Computed values

Q: What does HSE06 ΔSCF on r²SCAN geometries give for Mg on Hf's site in HfZrO4 (space group Pc) (polar orthorhombic phase, Hf and Zr in alternate (001) planes, charge -2, atom: O with 2 Zr at 2.07 to 2.21 Å, 1 Hf at 2.15 Å and 1 Mg at 2.29 Å, 2.3 Å from the defect) (remark: such values missed their lab check)?
A: The O 1s BE shift referenced to the same crystallographic site in the pristine host is -0.82 eV and the O 1s core-level binding energy shift relative to the average over O sites in the perfect crystal is -0.57 eV.

Q: What does r²SCAN+rVV10 give for (1,3-cyclohexadiene)(p-cymene)ruthenium adsorbed on a full inhibitor layer of acetic acid (bound by AcOH + NH2* → C2H3O2* + NH3; 4.3 per nm²), less one molecule per cell, on amorphous Si3N4 with 4.3 NH2 and 4.3 NH per nm² (1.16 nm² cell) (remark: one patch of a glass that a learned potential made; the slab has a lower form)?
A: The closest H···O contact, H of the molecule to O of an inhibitor is 2.37 Å, the Δz of the precursor's Ru from the undisturbed layer's top heavy atom, positive above it is 1.4 Å and the adsorbate net charge from Bader analysis is 0.03 e.

Q: What does r²SCAN with semicore states give for a Zn atom (bonded to 4 O at 1.92 to 2.06 Å) in non-crystalline In–Ga–Zn oxide with [In]:[Ga]:[Zn] = 2:1:1 (defect-free, quenched sample 2) (remark: such values missed their lab check; a learned potential made the glass)?
A: The nuclear quadrupole coupling constant C_Q of ⁶⁷Zn is -14.8 MHz.

Q: What does HSE06 on r²SCAN geometries give for a Ga atom (bonded to 4 O at 1.79 to 1.86 Å) in a-InGaZnO4 (cooling rate 270 K/ps) (defect-free, quenched sample 1) (remark: such values missed their lab check; a learned potential made the glass)?
A: The ⁷¹Ga quadrupolar coupling constant C_Q is 18.8 MHz.

Task: estimate the DD-r²SCAN result for Fe_{i} in 4H-silicon carbide (net spin 2 μB at charge +2 and 3 μB at charge +1, in a metastable form at charge +2) (remark: a lower electronic state was found; such values missed their lab check).
Answer: vertical emission energy for radiative capture of an electron by the defect in charge state +2 2.71 eV and vertical absorption energy for exciting a valence band electron to the defect at charge +2 0.79 eV

Q: What does r²SCAN+rVV10 give for a magnesium film strained to the in-plane lattice constant of bare TaC(100) (1 monolayer)?
A: The work function, φ is 3.38 eV, the shortest bond from the contact layer to a substrate C atom is 2.21 Å and the surface-layer spin moment per atom, magnitude, from Hirshfeld analysis is 0.00 μ_B.

Q: What does HSE06 (relaxed in HSE06) give for F on O's site in amorphous In-Ga-Zn oxide (In:Ga:Zn = 2:3:1) (at an O site originally bonded to Ga at 1.85 Å, Ga at 2.02 Å, In at 2.09 Å) (remark: a learned potential made the glass; not checked against measurements; one site in one model)?
A: The reaction energy ΔE for V_O (charge 0) + ½F2 → filled site (charge +1) with EF at the conduction band minimum (negative if favourable) is -4.40 eV and the reaction energy ΔE for V_O (charge +2) + ½F2 → filled site (charge +1) with EF at the conduction band minimum (negative if favourable) is -4.15 eV.

Task: estimate the HSE result for S on O's site next to a vacancy of O in alpha-quartz SiO2 (space group P3221) (net spin 0 μB at charge 0 and 1 μB at charge -1) (remark: the same atoms are lower as another defect; from an extrapolated curve; such barriers missed their lab check, and real ones can be far lower).
Answer: classical barrier to electron trapping by the defect in charge state 0, from configuration-coordinate curves 0.31 eV and Marcus-theory energy barrier to electron capture, initial charge 0 0.30 eV

Q: What does ωB97M-V//ωB97X-D3(BJ) give for the homogeneous gas reaction in which Zn(CH3)2 and AlCl3 swap ligands to yield Zn(CH3)Cl and Al(CH3)Cl2 (remark: not checked against measurements)?
A: The H(products) − H(reactants) at 298 K is -19.8 kJ/mol, the reaction Gibbs free energy (T = 100 °C, p = 1 bar) is -23.5 kJ/mol, the reaction Gibbs free energy (T = 200 °C, p = 1 bar) is -24.5 kJ/mol, the reaction Gibbs free energy (T = 300 °C, p = 1 bar) is -25.4 kJ/mol and the reaction Gibbs free energy (T = 400 °C, p = 1 bar) is -26.3 kJ/mol.

Q: What does r²SCAN ΔSCF on r²SCAN+rVV10 geometries give for a C atom (in C6H6N; bonded to N and 2 C) of the adsorbed product of the step OH* + aniline → NHPh* + H2O on hydroxylated α-Al2O3(0001) slab carrying 15.3 bridging OH groups per square nanometer of surface (coverage 0.73 per nm²) (remark: the product may have lower forms)?
A: The C 1s BE (vs. E_vac of the adsorbate-free surface, one-point calibration to experiment) is 289.61 eV.

Q: What does r²SCAN give for interstitial H near the interface of amorphous HfO2 on amorphous InGaZnO4 (3.7 Å into the amorphous HfO2 from interface 2, bonded to 1 O at charge +1, bonded to 2 Hf at charge -1, Fermi level at the VBM of amorphous InGaZnO4, against H2 molecules) (remark: one site in one model; its depth differs with its charge; not checked against measurements)?
A: The formation energy of the defect with charge q = -1 is 3.43 eV.

Task: estimate the HSE result for hexagonal PtLi (space group P-6m2) (r2SCAN structure).
Answer: ρ₀λ product along a (constant mean free path approximation) 7.13 ×10⁻¹⁶ Ω m², product of bulk resistivity and electron mean free path for current along c, with constant mean free path 32.1 ×10⁻¹⁶ Ω m² and resistivity-mean free path product ρλ in the constant-λ approximation (from the orientationally averaged conductivity) 9.63 ×10⁻¹⁶ Ω m²

Task: estimate the r²SCAN result for wurtzite GaN co-doped with Zn (4.17% of cation sites) and Zr (4.17% of cation sites) (stress-free, one quasi-random Ga44Zn2Zr2N48 cell) (remark: not checked against measurements).
Answer: a-axis lattice constant 3.205 Å and lattice constant c 5.200 Å

Task: estimate the GGA-PBEsol result for the La_Al substitution in the W(110)/amorphous Al2O3/W(110) sandwich containing 6.2 extra O per nm² (2.9 Å from the electrode's outer plane at interface 1, at a site bonded to 4 O, 8.8×10¹³ per cm²) (remark: one site in one model; includes a wider rearrangement of the stack; not checked against measurements).
Answer: formation energy at the electrode's Fermi level (against double hcp La and fcc Al) -0.09 eV

Q: What does transition-state theory on rev-vdW-DF2//r²SCAN+rVV10 (no better than guessing on published processes) give for the initial uptake of HfCl4 after the inhibitor butanal (100 Pa; a layer with a one-molecule gap in each cell wherever it stays) on bare Ru(0001) versus amorphous SiO2 with 4.1 OH per nm² (precursor at 10 Pa) (remark: this method missed its lab check on sticking probabilities; first steps on ideal surfaces, not a film's selectivity; one patch of a glass that a learned potential made; the slab has a lower form; this approach missed its lab check on selectivity; uptake on Ru(0001) may be too high)?
A: The lg of the substrate-to-substrate uptake rate ratio, Ru(0001) divided by SiO2, T = 150 °C is 0.1, the lg of the substrate-to-substrate uptake rate ratio, Ru(0001) divided by SiO2, T = 250 °C is 0.4 and the lg of the substrate-to-substrate uptake rate ratio, Ru(0001) divided by SiO2, T = 350 °C is 1.0.

Task: estimate the r²SCAN+rVV10 result for a free-standing HfO2 slab (parent phase: polar orthorhombic Pca21, orientation: (111), cation layers: 5) (polar axis c, with 2 × (F⁻ added on the positive face and O replaced by F on the negative face) per 45 Å² cell) (remark: not checked against measurements).
Answer: fraction of the bulk polar displacement present at the slab centre, along the bulk polar direction 198 %, magnitude of the lateral cation–anion polar displacement at the film's mid-thickness 0.465 Å and u_cation − u_anion at the slab center, projected on the normal pointing to the positive face 0.326 Å

Task: estimate the ωB97M-V/SMD//B3LYP-D4 with no outer waters result for [FeCl(OH)(H2O)4](aq) (octahedral, quintet).
Answer: IAO net charge q(Fe) 1.36 e, Knizia IAO charge on the ligated Cl atom -0.80 e, average H2O ligand charge (IAO) 0.06 e, net IAO charge on coordinated hydroxide -0.78 e, intrinsic atomic orbital (IAO) charge of the most positive hydrogen 0.426 e and atomic spin population of iron 3.76

Task: estimate the rev-vdW-DF2//r²SCAN+rVV10 result for the removal of one surface atom as Cu(g) on Cu(110) slab, initially bare, with H surface coverage of 11.2 atoms per square nanometre (0.72 nm² cell) (remark: not checked against measurements; an upper bound).
Answer: lowest removal energy found among the sites, with any ligands supplied by the surface 4.02 eV

Q: What does r²SCAN give for boron-doped wurtzite AlN (25% of cation sites) with dopants only in alternate basal planes (stress-free, Al36B12N48 cell, single domain) (remark: not checked against measurements)?
A: The e33 is 1.48 C/m², the e31 is -0.36 C/m², the e15 is -0.16 C/m² and the piezoelectric stress constant e31,f of a clamped thin film is -0.77 C/m².

Q: What does rev-vdW-DF2 give for CO* on Co/Si-terminated CoSi2(110)?
A: The closest C(ads)–Co(surf) contact is 1.77 Å and the d(C–O) in the adsorbate is 1.15 Å.

Task: estimate the PBEsol on HSE06 geometries result for N_{Ga} in wurtzite gallium nitride (space group P6_3mc) (charge -1, spin 1/2, about Cs symmetry, nucleus: Ga with 4 N at 1.86 to 1.97 Å, 3.45 Å from the atom with the most spin) (remark: the isotropic part lacks core polarization).
Answer: isotropic hyperfine parameter a(⁶⁹Ga) -12.4 MHz and dipolar hyperfine coupling T(⁶⁹Ga) (A∥ = A_iso + 2T) 0.97 MHz

Q: What does PBEsol on r²SCAN geometries give for Cu on C's site in TiC (space group Fm-3m) (rich limits set by the pure elements or spontaneous vacancies, ignoring other compounds) (remark: not checked against measurements)?
A: The E_sol(Cu), Ti-rich, μ_Cu = E_bulk(Cu) is 2.60 eV and the E_sol(Cu), C-rich, μ_Cu = E_bulk(Cu) is 3.27 eV.

Q: What does r²SCAN+rVV10 give for Al cluster with 4 atoms on W(110) (lowest heaped or upright form)?
A: The minimum Al-Al interatomic distance in the cluster is 2.52 Å, the shortest adsorbate–W(surface) distance is 2.55 Å, the ms of the cluster (Hirshfeld, net) is 0.0 μ_B and the adhesion energy relative to the free cluster frozen in its supported geometry (positive = bound) is 10.54 eV.

Q: What does GGA-PBEsol give for a single Rh adatom on Si(100)-(2×1), with one NH2 and one H on each dimer, and every NH2 on the same side of the row (including any reaction with the surface) (remark: the same calculation in r2SCAN+rVV10 missed its lab check; may include a change of the surface itself; an atom lies within the surface; it reacts with the surface, and a lower structure may well be missing)?
A: The adatom binding energy Eb, free-atom reference (positive = bound) is 6.01 eV.